MgTi in Cmme was studied in r2SCAN meta-GGA, where its elastic constant (C11) equals 83.9 GPa, its elastic constant (C12) equals 85.2 GPa, its elastic constant (C13) equals 34.8 GPa, its elastic constant (C22) equals 85.0 GPa, its elastic constant (C23) equals 33.1 GPa and its elastic constant (C33) equals 130 GPa.
Ca3Al11 in Immm was studied in r2SCAN meta-GGA, where its elastic constant (C11) equals 99.6 GPa, its elastic constant (C12) equals 43.4 GPa, its elastic constant (C13) equals 45.1 GPa, its elastic constant (C22) equals 108 GPa, its elastic constant (C23) equals 40.5 GPa and its elastic constant (C33) equals 95.0 GPa.